P4mm BaTiO3(001) ferroelectric capacitor with NiO2-terminated LaNiO3(001) top and bottom electrodes in short circuit, 17 cation planes thick, ending in BaO, cubic perovskite LaNiO3 strained to fit the film, abrupt single-domain model by LDA on r²SCAN+rVV10 geometries (remark: the same calculation in HSE06 missed its lab check; sensitive to spin; a band edge is near the Fermi level in r2SCAN+rVV10, so carriers may spill into the film) -> electron barrier (interface that the polarization points away from) 1.61 eV, electron barrier (interface that the polarization points toward) 1.11 eV, hole barrier (interface that the polarization points away from) 0.15 eV, hole barrier (interface that the polarization points toward) 0.64 eV
P4mm BaTiO3(001) ferroelectric capacitor with SrO-terminated SrRuO3(001) top and bottom electrodes in short circuit, 17 cation planes thick, ending in TiO2, cubic perovskite SrRuO3 strained to fit the film, abrupt single-domain model by spin-polarized r²SCAN+rVV10 on geometries relaxed without spin (remark: the same calculation in HSE06 missed its lab check) -> electron barrier (interface that the polarization points away from) 1.03 eV, electron barrier (interface that the polarization points toward) 0.32 eV, hole barrier (interface that the polarization points away from) 1.17 eV, hole barrier (interface that the polarization points toward) 1.89 eV
shorted MIM structure with TaN(001) plates and a (001)-oriented Pca2_1 HfO2 insulator, 8 cation planes thick, rock-salt TaN strained to fit the film, abrupt single-domain model, polarization counted from cubic fluorite by PBEsol on r²SCAN+rVV10 geometries (remark: the same calculation in HSE06 missed its lab check; the electrode is strained by up to 6.4%; an electrode reconstructed) -> electron barrier (interface that the polarization points away from) 1.58 eV, electron barrier (interface that the polarization points toward) 0.89 eV, hole barrier (interface that the polarization points away from) 2.77 eV, hole barrier (interface that the polarization points toward) 3.46 eV
short-circuited Pt(001)/PbTiO3(001)/Pt(001) capacitor with a tetragonal P4mm film, 9 cation planes thick, ending in TiO2, fcc Pt strained to fit the film, abrupt single-domain model by RPBE on r²SCAN+rVV10 geometries (remark: the same calculation in HSE06 missed its lab check; the film is so thin that its interfaces distort its middle; a band edge is near the Fermi level in r2SCAN+rVV10, so carriers may spill into the film) -> electron barrier (interface that the polarization points away from) 0.61 eV, electron barrier (interface that the polarization points toward) 0.00 eV, hole barrier (interface that the polarization points away from) 1.12 eV, hole barrier (interface that the polarization points toward) 1.74 eV
wurtzite Al0.67Sc0.33N(0001) capacitor with short-circuited Al(111) electrodes, 8 cation planes thick, ordered alloy with zigzag chains of the rarer cation, fcc Al strained to fit the film, abrupt single-domain model, with 1/3 H added for each outermost cation at its top interface, polarized toward the top interface by RPBE on r²SCAN+rVV10 geometries (remark: the same calculation in HSE06 missed its lab check; an electrode reconstructed) -> electron barrier (interface that the polarization points away from) 0.72 eV, electron barrier (interface that the polarization points toward) 0.78 eV, hole barrier (interface that the polarization points away from) 2.21 eV, hole barrier (interface that the polarization points toward) 2.16 eV
wurtzite-type ZnO(0001) capacitor with N-terminated NbN(111) electrodes at zero bias, 8 cation planes thick, rock-salt NbN strained to fit the film, abrupt single-domain model by PBEsol on r²SCAN+rVV10 geometries (remark: the same calculation in HSE06 missed its lab check; an electrode reconstructed; sensitive to the k-mesh; carriers spilled into the film in r2SCAN+rVV10, so barriers and fields reflect a pinned band edge, not the interface) -> electron barrier (interface that the polarization points away from) -0.79 eV, electron barrier (interface that the polarization points toward) -0.28 eV, hole barrier (interface that the polarization points away from) 1.50 eV, hole barrier (interface that the polarization points toward) 0.99 eV
a shorted capacitor of polar (Pca21) Hf0.5Zr0.5O2 (001) between Mo(110) electrodes, 8 cation planes thick, ordered alloy, bcc Mo strained to fit the film, abrupt single-domain model, polarization counted from cubic fluorite, with 1/6 O removed for each outermost cation at its top interface, polarized away from the top interface by PBEsol with a finer k-mesh on r²SCAN+rVV10 geometries (remark: the same calculation in HSE06 missed its lab check) -> electron barrier (interface that the polarization points away from) 1.42 eV, electron barrier (interface that the polarization points toward) 1.21 eV, hole barrier (interface that the polarization points away from) 2.62 eV, hole barrier (interface that the polarization points toward) 2.83 eV
FE HfO2(111) (Pca2_1) between (111)-oriented aluminum plates with no voltage across them, 6 cation planes thick, fcc Al strained to fit the film, abrupt single-domain model, polarization counted from cubic fluorite by TASK on r²SCAN+rVV10 geometries (remark: the same calculation in HSE06 missed its lab check) -> electron barrier (interface that the polarization points away from) 1.68 eV, electron barrier (interface that the polarization points toward) 1.90 eV, hole barrier (interface that the polarization points away from) 4.15 eV, hole barrier (interface that the polarization points toward) 3.93 eV
P4mm KNbO3(001) ferroelectric capacitor with RuO2-terminated SrRuO3(001) top and bottom electrodes in short circuit, 17 cation planes thick, ending in KO, cubic perovskite SrRuO3 strained to fit the film, abrupt single-domain model by TASK on r²SCAN+rVV10 geometries (remark: the same calculation in HSE06 missed its lab check; sensitive to spin) -> electron barrier (interface that the polarization points away from) 1.49 eV, electron barrier (interface that the polarization points toward) 0.51 eV, hole barrier (interface that the polarization points away from) 0.95 eV, hole barrier (interface that the polarization points toward) 1.93 eV
a shorted capacitor of wurtzite Al0.67Sc0.33N (0001) between Ti(0001) electrodes, 8 cation planes thick, ordered alloy with zigzag chains of the rarer cation, hcp Ti strained to fit the film, single domain by RPBE on r²SCAN+rVV10 geometries (remark: the same calculation in HSE06 missed its lab check; an electrode reconstructed; an interface reacted) -> electron barrier (interface that the polarization points away from) 0.75 eV, electron barrier (interface that the polarization points toward) 0.98 eV, hole barrier (interface that the polarization points away from) 2.14 eV, hole barrier (interface that the polarization points toward) 1.92 eV
a shorted capacitor of polar (Pca21) Hf0.5Zr0.5O2 (111) between Ag(111) electrodes, 6 cation planes thick, ordered alloy, fcc Ag strained to fit the film, abrupt single-domain model, polarization counted from cubic fluorite by TASK on r²SCAN+rVV10 geometries (remark: the same calculation in HSE06 missed its lab check; the electrode is strained by up to 6.6%; an electrode reconstructed) -> electron barrier (interface that the polarization points away from) 1.90 eV, electron barrier (interface that the polarization points toward) 1.13 eV, hole barrier (interface that the polarization points away from) 3.41 eV, hole barrier (interface that the polarization points toward) 4.18 eV
zero-bias junction of FE Hf0.5Zr0.5O2(001) (Pca2_1) with O-terminated RuO2(100) on both sides, 8 cation planes thick, ordered alloy, rutile RuO2 strained to fit the film, abrupt single-domain model, polarization counted from cubic fluorite by LDA on r²SCAN+rVV10 geometries (remark: the same calculation in HSE06 missed its lab check; sensitive to spin; the film became distorted at an interface) -> electron barrier (interface that the polarization points away from) 3.17 eV, electron barrier (interface that the polarization points toward) 1.71 eV, hole barrier (interface that the polarization points away from) 0.79 eV, hole barrier (interface that the polarization points toward) 2.25 eV